Cu3AsSe2S2 (Cmm2, no. 35), on the lattice of Cu3TaSe2S2 by r2SCAN -> average nearest-neighbor distance 2.358 Å, average of the 4 shortest interatomic distances from the As site 2.429 Å
BaSrTi2O6 (Cm), +1% uniaxial strain along [100], other dimensions held by PBEsol -> average nearest-neighbor distance 2.055 Å, shortest bond length from Sr to its first coordination sphere 2.670 Å, maximum first-shell Sr–neighbour separation r_max 2.969 Å